Simulation summary

(10-10)-oriented hexagonal Mg-Ir-Pd-In compound Mg3Ir2PdIn3 surface (P-62m), thickness t = 6.6 Å; HSE06 hybrid DFT; N(E) within ~0.2 eV of E_F 0.364 states/eV per atom
orthorhombic Y-Ti-Cu-Pd compound YTiCu5Pd (Pmm2); HSE12s; atomic volume 15.2 Å³/atom
tetragonal Zr4PtSi (zirconium platinum silicide) (P4/mcc); HSEsol; N(E) within ~0.4 eV of E_F 0.723 states/eV per atom
(11-20)-oriented hexagonal KHBr2 surface (P6_3/mmc), thickness t = 10.2 Å; r²SCAN+rVV10; E_vac − E_CBM 1.57 eV
Sc2Ni2Si (Immm), (100) surface, 7.8 Å film; PET-OMat-S (machine-learned potential); E_surf 1.65 J m⁻²
orthorhombic CdZnO2 (cadmium zinc oxide) (Cmmm), neutral oxygen vacancy (next to 2 Zn), 32-site supercell; DD-r²SCANH; theoretical maximum gap around the Fermi energy 2.448 eV; theoretical HOMO-LUMO gap 2.448 eV
orthorhombic Ni-Au-In compound Ni3AuIn8 (Ibam); GGA-PBEsol; formation enthalpy -0.15 eV/atom
hexagonal Co-Al compound Co2Al5 (P6_3/mmc), iron incorporated on the cobalt sublattice (6-fold site), substitution level 1/8; OFR2 (remark: doubtful: it includes the strain energy of another functional's geometry); substitution energy E_sub 0.90 eV
tetragonal Pt-Cu-Al compound PtCu2Al (I-4m2), silicon incorporated on the aluminum sublattice, substitution level 1/8; r2SCAN meta-GGA; substitution energy E_sub 0.94 eV
MnPd3Pt2 (C2); PET-OMat-S (machine-learned potential) (remark: not the ground state); VRH shear modulus G 54.44 GPa; modulus of elasticity (Hill average) 141.9 GPa; max. Γ phonon freq. (computed cell) 208.9 cm-1; mixing enthalpy with respect to C2/m MnPt5 and C2/m MnPd5 -23.77 meV/atom; Poisson's ratio (Voigt–Reuss–Hill average) 0.303; longitudinal sound speed in the polycrystalline material 3.715 km s⁻¹
(110)-oriented tetragonal Hf-Zr-Cu compound HfZr2Cu surface (P4/mmm), thickness t = 8.9 Å; r2SCAN meta-GGA; E_surf 1.78 J m⁻²
monoclinic Hf2STe3 (Pm); rVV10; N(E) within ~0.4 eV of E_F 0.228 states/eV per atom
RbK2Nb3O9 (P3m1); MVS (remark: doubtful); m_h* (harmonic average over directions) 1.677 m_e
monoclinic Be2Cd2SnPb3As8 (C2); PET-OMAD-S (machine-learned potential); atomic volume 25.7 Å³/atom
Hg2Zn3STe4 (Cm); r2SCAN meta-GGA; atomic volume 29.3 Å³/atom
cubic KNa2P (potassium sodium phosphide) (Fm-3m), (110) surface plane, thickness t = 10.1 Å; HSE06 hybrid DFT; mean NN distance 2.976 Å; extent of the slab's atomic coordinates along the surface normal 10.26 Å; closest atom–atom distance 2.813 Å
orthorhombic Ru3B (ruthenium boride) (Cmcm), (110) surface plane, thickness t = 8.0 Å; optB88-vdW; work function 4.70 eV
tetragonal LaSnO (lanthanum tin oxide) (P4/nmm), (100) surface plane, thickness t = 8.1 Å; HSE06 hybrid DFT; work function 1.89 eV
(010)-oriented orthorhombic Pt-Ni compound PtNi2 surface (Cmcm), thickness t = 11.0 Å; MS-B86bl (remark: doubtful: it includes the strain energy of another functional's geometry); E_surf 2.14 J m⁻²
Sc7Co2S2 (Imm2), (010) surface, 13.5 Å film; HSE06 hybrid DFT; N(E) within ~0.2 eV of E_F 0.528 states/eV per atom
LiMoOsAl (F-43m), (110) surface, 4.3 Å film; GGA-PBEsol; work function 3.85 eV
monoclinic HfTiVSe6 (hafnium titanium vanadium selenide) (Cm), two-dimensional crystal, N = 2 layers; r²SCAN+D3(BJ); theoretical bandgap 0.00 eV
TiWP2 (P-3m1), (11-20) surface, 11.2 Å film; HSEsol; N(E) within ~0.2 eV of E_F 0.440 states/eV per atom
(100)-oriented tetragonal Hf-Rh-Al compound HfRh2Al5 surface (I4/mmm), thickness t = 8.1 Å; HSE06 hybrid DFT; theoretical bandgap 0.00 eV
(11-20)-oriented rhombohedral In3Al2N2P3 surface (R3m), thickness t = 5.7 Å; HSE12; theoretical direct gap E_g,dir 1.967 eV
(110)-oriented orthorhombic Zr3GeO surface (Cmcm), thickness t = 6.7 Å; r2SCAN meta-GGA; mean NN distance 2.317 Å; extent of the slab's atomic coordinates along the surface normal 5.590 Å; closest atom–atom distance 2.182 Å
monoclinic NaAg2Bi3ZrS8 (C2/m); WC (remark: doubtful: it includes the strain energy of another functional's geometry); formation enthalpy -0.65 eV/atom
monoclinic TiNbN2 (titanium niobium nitride) (P2/m), neutral titanium vacancy (site 1 of 2), 24-site supercell; vdW-DF-C09; N(E) within ~0.4 eV of E_F 0.412 states/eV per atom
Nb2Mo6CN7 (P3m1); r2SCAN meta-GGA; formation enthalpy -0.66 eV/atom
(110)-oriented tetragonal Zr-Mo-Au compound Zr2MoAu surface (P4/mmm), thickness t = 7.2 Å; HSE03+SOC; theoretical bandgap 0.00 eV
CoNb3S6 (P6322), Sn substituting for Nb (site 1 of 2), 1 in 12; GFN1-xTB (tight binding); N(E) within ~0.4 eV of E_F 1.014 states/eV per atom
SrPdSn (P-62m); r²SCAN+SOC; N(E) within ~0.4 eV of E_F 0.437 states/eV per atom